Computed values

ωB97M-V/SMD//B3LYP-D4 with no outer waters gives [Ru(C3H10N2)(H2O)4]3+ in water (octahedral, doublet, ligand bound by 2 amine N; ligand, in any protonation state: 1,3-diaminopropane) a HOMO energy of -10.410 eV, a LUMO energy (may be a diffuse state) of -1.564 eV, a continuum solvation energy of -1830.2 kJ/mol and a dipole moment (about the center of mass) of 8.98 D. ωB97M-V/SMD//B3LYP-D4 with no outer waters gives aqueous-phase [Al(C2O4)(H2O)4]+ (octahedral, singlet, ligand bound by 2 carboxyl O; ligand, in any protonation state: oxalate) a HOMO energy of -10.187 eV, a LUMO energy (may be a diffuse state) of 0.379 eV, a continuum solvation energy of -599.4 kJ/mol and a dipole moment (about the center of mass) of 30.19 D. ωB97M-V/SMD//B3LYP-D4 with no outer waters gives aqueous-phase [In(CH2N5)(CH3N5)(OH)(H2O)3]+ (octahedral, singlet, ligand bound by 2 ring N, protonated at ring N; ligand, in any protonation state: 5-aminotetrazolate) a HOMO energy of -9.571 eV, a LUMO energy (may be a diffuse state) of 0.276 eV, a continuum solvation energy of -384.2 kJ/mol and a dipole moment (about the center of mass) of 15.87 D. ωB97M-V/SMD//B3LYP-D4 with no outer waters predicts that aqueous-phase [As(HO2)3(OH)3]− (octahedral, singlet, ligand bound by 3 O, protonated at O ×3; ligand, in any protonation state: peroxide) has a HOMO energy of -9.903 eV, a LUMO energy (may be a diffuse state) of 0.768 eV, a continuum solvation energy of -313.9 kJ/mol and a dipole moment (about the center of mass) of 3.57 D.